Crystal	System	Functional	Remark	Quadrupole interaction constant C_Q of the ⁷¹Ga nucleus [MHz]	Quadrupole asymmetry parameter η
amorphous phase of In-Ga-Zn-O with 1:3:6 cation stoichiometry	Ga atom (bonded to 4 O; 2.46 Å from the defect) at an O vacancy (charge +2; the missing O was bonded to 1 Ga and 3 Zn; nearest metals Zn at 2.0 Å, Zn at 2.1 Å, Zn at 2.1 Å, Ga at 2.5 Å and Zn at 3.2 Å)	r²SCAN	such values missed their lab check; a learned potential made the glass	28.0	0.15